Computed values

PBE run on In2Ga2AlAs5 (Cm), neutral In-on-Ga antisite (site 2 of 2), 30-atom cell, from the pure elements (remark: doubtful) finished: formation energy = 0.17 eV
PBE run on CdHgSe₂ (112̄0) surface (P3m1, trigonal), 6.5 Å film finished: electron affinity = 3.86 eV